DFT results

KNi$_{2}$Te$_{2}$ (I4/mmm) was studied in PBEsol, where its atomic volume equals 23 Å^3/atom.